DFT-r2SCAN run on monoclinic WO3 (space group P21/c), La substituting for W (site 2 of 2), 1 in 8 finished: length of lattice vector b = 7.578 angstrom, ⟨d⟩ from the doped site to its 6 NNs = 2.374 angstrom
DFT-r2SCAN run on cubic Nb6PtAl (space group Pm-3), Al-site Zn, 1 in 4 finished: substitution energy E_sub = 0.73 eV